Simulation summary

formula  symmetry  case  theory  remark  result
triclinic C$_3$H$_4$LiN$_7$O  P$\bar{1}$  at T = 300 K  r²SCAN+rVV10  -  lattice thermal conductivity κ$_L$ in the a direction 4.0 W m-1 K-1
cubic RbPaS$_3$  Pm$\bar{3}$m  point defect v$_{\mathrm{S}}$  r²SCAN+rVV10 with HSE06 band edges  further charges may be stable  number of unpaired spins in charge state 0 2
hexagonal TlScS$_2$  P6$_3$/mmc  p-type transport  r²SCAN + spin-orbit coupling  The undoped crystal's own electrons and holes change the coefficient by 10 μV/K or more up to 10¹⁸ per cm³ at 900 K, and the second set's often at heavier doping and lower temperature too. Those values hang on the gap, and on giving electrons and holes the same relaxation time. r2SCAN usually makes a gap too narrow. HSE06 gives these bands a gap of 1.27 eV  peak thermoelectric power factor per relaxation time at 900 K 16 ×10¹⁰ W/(m K² s)
rhombohedral SrLa$_2$Ir$_9$  R$\bar{3}$m  -  r²SCAN  -  La NQCC (absolute value) 9.94 MHz; highest NQR transition frequency for La 2.13 MHz
tetragonal Cs$_2$AuBr$_4$  P4/mmm  -  r²SCAN+rVV10  -  electric field gradient V$_{zz}$ at Au 21.1 ×10²¹ V/m²; EFG asymmetry parameter η at the Au site 0.00
BaMo3O10  P21/c  K on Ba's site, in the growth that favours it most  r²SCAN with HSE06 band edges  further charges may be stable  formation energy at the VBM for charge state +3 -2.73 eV; formation energy at the VBM for charge state +1 0.28 eV; formation energy at the VBM for charge state -1 2.84 eV
LiHg3  P63/mmc  -  r²SCAN  -  electric field gradient V$_{zz}$ at Hg -4.08 ×10²¹ V/m²; EFG asymmetry parameter η at the Hg site 0.55; Hg NQCC (absolute value) 38.2 MHz; highest NQR transition frequency for Hg 20.0 MHz
tetragonal TiCo$_2$Au  P4/mmm  197Au Mössbauer effect  r²SCAN  -  Mössbauer quadrupole splitting of gold -0.04 mm/s; electric field gradient V$_{zz}$ at Au -0.41 ×10²¹ V/m²; EFG asymmetry parameter η at the Au site 0.00
tetragonal Y$_2$Ni$_3$IrAs$_4$  P$\bar{4}$m2  -  r²SCAN  -  electric field gradient V$_{zz}$ at Ir -11.1 ×10²¹ V/m²; EFG asymmetry parameter η at the Ir site 0.00; Ir NQCC (absolute value) 219 MHz; highest NQR transition frequency for Ir 109 MHz
tetragonal Ti$_2$CrIr$_2$AuAl$_2$  P$\bar{4}$m2  -  r²SCAN + spin-orbit coupling  -  magnetocrystalline anisotropy constant 0.25 MJ/m³; anisotropy energy E$_{ani}$ 0.18 meV per magnetic atom
trigonal SnAs$_4$Te$_7$  P$\bar{3}$m1  -  HSE06 + spin-orbit coupling  -  300 K thermoelectric power (TEP) without doping 14 μV K⁻¹; 600 K thermoelectric power (TEP) without doping 30 μV K⁻¹; 900 K thermoelectric power (TEP) without doping 0 μV K⁻¹
monoclinic InAlTe$_3$  Cc  -  r²SCAN+rVV10  -  square root of the a-axis mean-square displacement of Te at 298 K 0.125 Å; rms vibrational amplitude of Te in the b direction at 298 K 0.123 Å; r.m.s. amplitude of thermal vibration of Te along the c-axis at T = 298 K 0.131 Å